Calculated properties

Calculations on Ga3Al2AsSb4 in Imm2 with PET-OMat-S (machine-learned potential) yield a ΔHf of -0.18 eV atom⁻¹. Calculations on In5GaAsP3Sb2 in P1 with DFT (PBEsol) yield a volume of 27.7 Å^3/atom. Calculations on SrCoO6Br in P312 (+1% uniaxial strain along [0001]) with r2SCAN meta-GGA yield a calculated bandgap of 1.33 eV. With DFT (PBEsol), we obtain for HfSn2O6 (hafnium tin oxide) in P-31m (-1.2% uniaxial deformation along [0001]) an E_strained − E_unstrained of 0.806 meV per atom and a longitudinal stress in uniaxial tension (+) or compression (−) of -1.765 GPa. Calculations on KLiCdTe2 (potassium lithium cadmium telluride) in I-4m2 (in the KLiMgTe2 lattice) with DFT-LDA yield a calculated bandgap of 1.16 eV. Calculations on Ba2HgO3 (barium mercury oxide) in R-3m with HSE06 hybrid DFT yield a calculated Eg^dir of 3.542 eV. Calculations on Co4PtAl5 in P4/mmm (+2.25% shear strain between [110] and [001]) with r2SCAN meta-GGA yield an average nearest-neighbor distance of 2.448 Å, a min. Pt–1NN distance of 2.638 Å and a distance from platinum to the furthest atom in its first coordination sphere of 2.805 Å. With r2SCAN meta-GGA, we obtain for YCa2SbO6 in R3 a ΔHf of -2.93 eV atom⁻¹. Calculations on CuCdAlTe3 (copper cadmium aluminum telluride) in Cm with MACE-MPA-0 (machine-learned potential) yield a ΔHf of -0.40 eV atom⁻¹. Calculations on Hg2ZnSSe2 in P3m1 with r²SCAN+rVV10+SOC yield a ΔHf of -0.43 eV atom⁻¹. Calculations on Na2YScTe4 (sodium yttrium scandium telluride) in P2/m with PBEsol+D3(BJ)-ATM yield an incompressibility of 39 GPa. Calculations on intermetallic TiPdIn in Cmcm with AM05 yield a magnetic moment per atom of 0.15 μB per atom. With PET-OMat-S (machine-learned potential), we obtain for c-trizirconium tetranitride ((110) in-plane biaxial strain of +0.5%) a lowest optical phonon frequency at Γ (imaginary shown as negative) of 116.9 cm-1. With DFT-LDA, we obtain for In4GaAl3Sb8 (indium gallium aluminum antimonide) in I-4m2 (remark: doubtful: it includes the strain energy of another functional's geometry) a ΔHf of -0.10 eV atom⁻¹. With DFT-LDA, we obtain for V2CdCl6 in C2/m (remark: not the ground state; doubtful) a harmonic mean of the directional hole effective masses of 4.862 m_e. With Stillinger-Weber (force field), we obtain for Hg4Se3Te in Amm2 an incompressibility of 49 GPa.